Computed values

Calculations on the phosphorus vacancy next to nitrogen incorporated on the phosphorus sublattice in zinc-blende gallium phosphide (charge 0, spin 1/2, about C1 symmetry, nucleus: Ga with 1 N at 2.06 Å and 2 P at 2.44 to 2.45 Å, with the most spin) with HSE06 hybrid DFT (remark: this charge is never the stable one; the isotropic part lacks core polarization) yield a principal value of A(⁶⁹Ga) closest to zero of 2260 MHz, an intermediate-magnitude principal value of the ⁶⁹Ga hyperfine tensor of 2267 MHz and a ⁶⁹Ga A-tensor eigenvalue of largest magnitude of 2468 MHz.

Calculations on an interstitial tungsten atom in ZB gallium arsenide (charge +3, spin 3/2, about Td symmetry, nucleus: Ga with 4 As at 2.44 to 2.47 Å, 6.23 Å from the atom with the most spin, mean of 12 alike) with HSE06 hybrid DFT (remark: the isotropic part lacks core polarization) yield a principal value of A(⁶⁹Ga) closest to zero of 1.30 MHz, an intermediate-magnitude principal value of the ⁶⁹Ga hyperfine tensor of 1.35 MHz and a ⁶⁹Ga A-tensor eigenvalue of largest magnitude of 1.74 MHz.

Calculations on lithium incorporated on the gallium sublattice next to aluminum incorporated on the gallium sublattice in wurtzite gallium nitride in P6_3mc (charge -1, spin 1/2, about C1 symmetry, nucleus: Ga with 4 N at 1.93 to 1.96 Å, 1.94 Å from the atom with the most spin, the lower in isotropic coupling's size of 2 such) with HSE06 hybrid DFT (remark: the isotropic part lacks core polarization) yield a principal value of A(⁶⁹Ga) closest to zero of -92.5 MHz, an intermediate-magnitude principal value of the ⁶⁹Ga hyperfine tensor of -93.2 MHz and a ⁶⁹Ga A-tensor eigenvalue of largest magnitude of -93.9 MHz.

Calculations on tin incorporated on the gallium sublattice next to nitrogen incorporated on the oxygen sublattice in monoclinic gallium oxide (charge +1, spin 1/2, on the Ga site with 6 O at a mean 2.00 Å and the O site with 3 Ga at a mean 1.87 Å, about Cs symmetry, nucleus: Ga with 6 O at 1.93 to 2.09 Å, 3.42 Å from the atom with the most spin) with HSE06 hybrid DFT (remark: the isotropic part lacks core polarization) yield a principal value of A(⁶⁹Ga) closest to zero of -4.60 MHz, an intermediate-magnitude principal value of the ⁶⁹Ga hyperfine tensor of -5.74 MHz and a ⁶⁹Ga A-tensor eigenvalue of largest magnitude of -5.75 MHz.

Calculations on the zinc vacancy next to tungsten incorporated on the indium sublattice in IGZO in P2/m (Ga and Zn ordered in rows, charge 0, spin 1/2, on the In site with 6 O at a mean 2.19 Å, about C1 symmetry, nucleus: Ga with 5 O at 1.86 to 2.04 Å, 3.15 Å from the atom with the most spin) with HSE06 hybrid DFT (remark: sensitive to the k-mesh; the isotropic part lacks core polarization) yield a principal value of A(⁶⁹Ga) closest to zero of 163 MHz, an intermediate-magnitude principal value of the ⁶⁹Ga hyperfine tensor of 163 MHz and a ⁶⁹Ga A-tensor eigenvalue of largest magnitude of 170 MHz.

With HSE06 hybrid DFT, we obtain for Ga on Hf's site next to a vacancy of O in HfZrO4 in Pc (polar orthorhombic phase, Hf and Zr in alternate (001) planes, charge +2, spin 1/2, on the O site with 2 Hf and 1 Zr at a mean 2.11 Å, about C1 symmetry, nucleus: Ga with 5 O at 1.88 to 2.12 Å, part of the defect, 2.01 Å from the atom with the most spin) (remark: the isotropic part lacks core polarization) a principal value of A(⁶⁹Ga) closest to zero of -63.8 MHz, an intermediate-magnitude principal value of the ⁶⁹Ga hyperfine tensor of -65.1 MHz and a ⁶⁹Ga A-tensor eigenvalue of largest magnitude of -67.5 MHz.